Calculated properties

r2SCAN run on HoCuPb (P63/mmc) finished: reflectivity at 450 nm = 41 %, reflectivity at 550 nm = 47 %, reflectivity at 633 nm = 60 %, reflectivity at 650 nm = 62 %
r2SCAN run on Rh2IrInB (P4/mmm) finished: reflectivity at 450 nm = 53 %, reflectivity at 550 nm = 61 %, reflectivity at 633 nm = 62 %, reflectivity at 650 nm = 61 %
r2SCAN run on La2Pd3GaAl4 (P-4m2) finished: reflectivity at 450 nm = 52 %, reflectivity at 550 nm = 57 %, reflectivity at 633 nm = 58 %, reflectivity at 650 nm = 60 %
r2SCAN run on Ti3NbRu4 (Pmmm) finished: reflectivity at 450 nm = 64 %, reflectivity at 550 nm = 58 %, reflectivity at 633 nm = 57 %, reflectivity at 650 nm = 57 %
r2SCAN run on La6RuRhPt2 (R3) finished: reflectivity at 450 nm = 49 %, reflectivity at 550 nm = 48 %, reflectivity at 633 nm = 50 %, reflectivity at 650 nm = 51 %
r2SCAN run on SrRuIrP2 (I-4m2) finished: reflectivity at 450 nm = 36 %, reflectivity at 550 nm = 42 %, reflectivity at 633 nm = 46 %, reflectivity at 650 nm = 48 %
r2SCAN run on CaGa (I4/mmm) finished: reflectivity at 450 nm = 55 %, reflectivity at 550 nm = 61 %, reflectivity at 633 nm = 63 %, reflectivity at 650 nm = 64 %
r2SCAN run on La2Pd3CuSb4 (P-4m2) finished: reflectivity at 450 nm = 49 %, reflectivity at 550 nm = 49 %, reflectivity at 633 nm = 49 %, reflectivity at 650 nm = 49 %